DFT results

* a shorted capacitor of polar (Pca21) Hf0.5Zr0.5O2 (111) between Ru(0001) electrodes, 6 cation planes thick, ordered alloy, hcp Ru strained to fit the film, abrupt single-domain model, polarization counted from cubic fluorite, with 1/4 O added for each outermost cation at its top interface, at the top electrode: r²SCAN+rVV10 (remark: this method missed its lab check; includes any change in the interface's bonding) change in electron Schottky barrier height on polarization reversal (P away from minus toward the electrode) -0.07 eV, thick-film-scaled change in the interfacial barrier E<sub>C</sub> − E<sub>F</sub> on ferroelectric switching (P away from minus toward the electrode) -0.07 eV, eff. screening length -0.009 angstrom
* a shorted capacitor of wurtzite GaN (0001) between O-ended IrO2(101) electrodes, 8 cation planes thick, rutile IrO2 strained to fit the film, single domain: PBEsol with a finer k-mesh on r²SCAN+rVV10 geometries (remark: the same calculation in r2SCAN+rVV10 missed its lab check; the electrode is strained by up to 5.6%; an interface reacted; includes any change in the interface's bonding) change in electron Schottky barrier height on polarization reversal (P away from minus toward the electrode) -0.60 eV